DFT results

wurtzite-structure Zn0.67Mg0.33O with 2.08% cation-site occupancy by silicon and 2.08% charge-compensating metal-site vacancies (stress-free, one quasi-random Zn30Mg16SiO48 cell) was studied in r²SCAN+rVV10 (remark: this method missed its lab check), where its high-frequency dielectric constant perpendicular to the c axis equals 3.61 and its electronic contribution-only relative permittivity ε∞,33, 3 ∥ c equals 3.67.
wurtzite GaN with Zn on 8.33% of the cation sites and Hf on 8.33% of the cation sites ((0001) film at +2% biaxial strain, one quasi-random Ga40Zn4Hf4N48 cell) was studied in DFT-r2SCAN (remark: the same calculation in r2SCAN+rVV10 missed its lab check), where its high-frequency dielectric constant perpendicular to the c axis equals 5.79 and its electronic contribution-only relative permittivity ε∞,33, 3 ∥ c equals 5.90.
Within DFT-HSE06, zinc- and molybdenum-codoped wurtzite GaN, with 37.5% and 12.5% of cation sites occupied, respectively (stress-free, one quasi-random Ga24Zn18Mo6N48 cell) (remark: the same calculation in r2SCAN+rVV10 missed its lab check; only r2SCAN+rVV10 found the lowest electronic state) is found to have a high-frequency dielectric constant perpendicular to the c axis of 6.35 and an electronic contribution-only relative permittivity ε∞,33, 3 ∥ c of 6.77.
strontium- and hafnium-codoped wurtzite GaN, with 8.33% and 8.33% of cation sites occupied, respectively (stress-free, one quasi-random Ga40Sr4Hf4N48 cell) was studied in DFT-HSE06 (remark: the same calculation in r2SCAN+rVV10 missed its lab check), where its high-frequency dielectric constant perpendicular to the c axis equals 5.37 and its electronic contribution-only relative permittivity ε∞,33, 3 ∥ c equals 5.53.
magnesium- and tungsten-codoped wurtzite GaN, with 12.5% and 4.17% of cation sites occupied, respectively (stress-free, one quasi-random Ga40Mg6W2N48 cell) was studied in DFT-PBEsol (remark: the same calculation in r2SCAN+rVV10 missed its lab check), where its high-frequency dielectric constant perpendicular to the c axis equals 6.10 and its electronic contribution-only relative permittivity ε∞,33, 3 ∥ c equals 6.44.
Cd-doped wurtzite ZnO with Cd on 8.33% of cation sites ((0001) film at +1% biaxial strain, one quasi-random Zn44Cd4O48 cell) was studied in DFT-r2SCAN (remark: the same calculation in r2SCAN+rVV10 missed its lab check), where its high-frequency dielectric constant perpendicular to the c axis equals 4.54 and its electronic contribution-only relative permittivity ε∞,33, 3 ∥ c equals 4.55.
sodium- and boron-codoped wurtzite ZnO, with 8.33% and 8.33% of cation sites occupied, respectively (stress-free, one quasi-random Zn40Na4B4O48 cell) was studied in DFT-r2SCAN (remark: the same calculation in r2SCAN+rVV10 missed its lab check), where its high-frequency dielectric constant perpendicular to the c axis equals 3.96 and its electronic contribution-only relative permittivity ε∞,33, 3 ∥ c equals 4.03.
strontium- and tin-codoped wurtzite GaN, with 8.33% and 8.33% of cation sites occupied, respectively (stress-free, one quasi-random Ga40Sr4Sn4N48 cell) was studied in DFT (LDA) (remark: the same calculation in r2SCAN+rVV10 missed its lab check), where its high-frequency dielectric constant perpendicular to the c axis equals 6.25 and its electronic contribution-only relative permittivity ε∞,33, 3 ∥ c equals 6.43.